DFT results

## RuNiSi4 in R-3m
PBE results
remark: doubtful: it includes the strain energy of another functional's geometry
enthalpy of formation: -0.31 eV per atom

## SrPbTi2O6 in I4mm
MACE-MPA-0 (machine-learned potential) results
enthalpy of formation: -2.88 eV per atom

## InGaBiI in P63mc
PET-OMAD-S (machine-learned potential) results
enthalpy of formation: -0.08 eV per atom

## PbSiAs2 in R3m
PBE+D3 results
remark: doubtful: it includes the strain energy of another functional's geometry
enthalpy of formation: 0.12 eV per atom

## VInAs in C2
MACE-MPA-0 (machine-learned potential) results
remark: doubtful: it relaxed to a cell whose proportions differ from the given one's by over 8%
enthalpy of formation: 0.05 eV per atom

## germanium monoxide in Cmce
SevenNet-0 (machine-learned potential) results
remark: doubtful: it includes the strain energy of another functional's geometry
enthalpy of formation: -1.10 eV per atom
measured: GeO (phase not stated): formation enthalpy = -254.98 kJ/mol (298 K)

## Ga4Al2PAs5 in P3m1
PBE results
remark: doubtful: it includes the strain energy of another functional's geometry
enthalpy of formation: -0.38 eV per atom

## La2RuAlO6 in P4/mmm
LDA results
enthalpy of formation: -3.05 eV per atom

## Sn2SbAuTe5 in P3m1
PET-OMAD-S (machine-learned potential) results
enthalpy of formation: -0.16 eV per atom

## thallium gallium diselenide in P-6m2
LDA results
remark: doubtful: it includes the strain energy of another functional's geometry
enthalpy of formation: -0.31 eV per atom

## Cs2Ga2Br3F3 in R3m
PET-MAD-S 1.6 (machine-learned potential) results
enthalpy of formation: -2.05 eV per atom

## Zn6Te5S in P31m
r²SCAN results
enthalpy of formation: -0.61 eV per atom

## WSnS3Te in P3m1
MACE-MPA-0 (machine-learned potential) results
remark: doubtful: it includes the strain energy of another functional's geometry
enthalpy of formation: -0.18 eV per atom

## CdCuO2 in P3m1
PBEsol results
enthalpy of formation: -0.65 eV per atom

## In3As2Sb in P3m1
PBE results
enthalpy of formation: -0.18 eV per atom

## ordered Sn0.25Ge0.75O2 in Immm
PBE results
enthalpy of formation: -1.58 eV per atom